First-principles data

Ni3Al [Pm-3m], interstitial Cl, under 1 bar of Cl2, if no compound forms; PBEsol on rescaled r2SCAN geometries (remark: not checked against measurements; run without spin, though r2SCAN would give the crystal moments; the small cell strains the interstitial, raising its energy); log10 of the chlorine solubility (atoms per host atom) at 100 °C -53.2; log10 of the chlorine solubility (atoms per host atom) at 400 °C -31.5; log10 of the chlorine solubility (atoms per host atom) at 800 °C -21.4
dissociation of adsorbed SiCl4 into adsorbed SiCl3 and Cl on the Co/Si-terminated CoSi2(110) surface; rev-vdW-DF2 (remark: the saddle is mainly another motion than the bond's breaking); d_TS(Si-Cl), breaking bond 2.06 Å; TS imaginary mode frequency with a frozen slab (absolute value) 98 cm⁻¹; transition-state net Bader charge of the adsorbate -0.22 e; zero-point vibrational energy correction to the forward reaction barrier -0.02 eV